Calculated properties

[r²SCAN] cubic copper (Cu) (space group Fm-3m), cleavage fracture on a (111) plane decorated with Bi_Cu substitutional defects, Bi coverage 4.52 atoms nm⁻² or 1 per 4 primitive 1×1 cells, no net cell charge, cleavage through a 2.06 Å interlayer gap (remark: the guests by themselves already part the crystal): decohesion stress at 2.2 Å opening without atomic relaxation = 1.42 GPa
[LAK on r2SCAN geometries] amorphous In-Zn oxide (In:Zn = 1:3), In atom (bonded to 5 O; 2.89 Å from the defect) at interstitial H (charge -1; as a hydroxyl; nearest metals Zn at 2.4 Å, Zn at 2.5 Å, Zn at 2.6 Å, Zn at 2.6 Å and Zn at 2.7 Å) (remark: such values missed their lab check, which had only other elements; a learned potential made the glass; it may ionize in a larger cell; metals trap two of the electrons, and in HSE06 such forms are almost never as stable as charge +1; the sign means little, as η is near 1): ¹¹⁵In quadrupolar coupling constant C_Q = 86 MHz
[r2SCAN+rVV10//rev-vdW-DF2] Ru(0001) slab with a NH2 adsorbate layer, cell cross-section 1.02 nm^2: average formation energy per adsorbate at a coverage of 1.0 nm⁻², relative to gas-phase NH3 and H2 = -0.81 eV, average formation energy per adsorbate at a coverage of 3.9 nm⁻², relative to gas-phase NH3 and H2 = -0.75 eV, average formation energy per adsorbate at a coverage of 7.9 nm⁻², relative to gas-phase NH3 and H2 = -0.75 eV, average formation energy per adsorbate at a coverage of 9.8 nm⁻², relative to gas-phase NH3 and H2 = -0.56 eV, average formation energy per adsorbate at a coverage of 11.8 nm⁻², relative to gas-phase NH3 and H2 = -0.43 eV, average formation energy per adsorbate at a coverage of 12.8 nm⁻², relative to gas-phase NH3 and H2 = -0.28 eV
[r2SCAN + T-matrix and Boltzmann transport] gallium arsenide (GaAs), sulfur substitutional on arsenic, [defect] = 1×10²⁰ cm⁻³, q = +1, ignoring scattering from mobile carriers (remark: this method missed its lab check on dopants that give free carriers): lattice thermal conductivity at room temperature with defect scattering from the mass difference only = 38.7 W m-1 K-1
[DFT-LDA] polar orthorhombic (Pca21) ZrO2 with Ti on 12.5% of the cation sites, biaxially strained (0%) (001) film, one Zr28Ti4O64 special quasi-random supercell, monodomain state, direction 1 the long axis and direction 3 the polar axis, with P measured from fluorite (remark: not checked against measurements): elastic tensor component C44 = 81 GPa, elastic tensor component C55 = 83 GPa, elastic tensor component C66 = 125 GPa
[a collision-limit estimate on ωB97M(2)//PBE0-D3(BJ)] gas-phase reaction PCl2(NHtBu) → PCl2 + NHtBu (remark: not checked against measurements): upper-limit estimate of log10(k_∞ / s⁻¹) at T = 200 °C = -16.6, upper-limit estimate of log10(k_∞ / s⁻¹) at T = 300 °C = -10.2, upper-limit estimate of log10(k_∞ / s⁻¹) at T = 400 °C = -5.7
[HSE06 on r2SCAN geometries] amorphous InGaZnO4 quenched at 270 K/ps, Ga atom (bonded to 4 O; 3.50 Å from the defect) at interstitial H (charge -1; as a hydroxyl; nearest metals Zn at 2.4 Å, Zn at 2.5 Å, Ga at 2.5 Å, Zn at 2.9 Å and Zn at 3.1 Å) (remark: such values missed their lab check; a learned potential made the glass; metals trap two of the electrons, and in HSE06 such forms are almost never as stable as charge +1): C_Q (e²qQ/h) of ⁷¹Ga = 18.1 MHz
[HSE] GeAsSe (space group Pnna), interstitial O, with the pure elements as reservoirs (remark: a lower state may be missing; not checked against measurements): formation energy with the Fermi level at midgap = -0.63 eV, equilibrium charge state for a mid-gap Fermi level = 0.00 e, energy of formation for net charge 0 with the electron chemical potential at the VBM = -0.63 eV, energy of formation for net charge -2 with the electron chemical potential at the VBM = 3.49 eV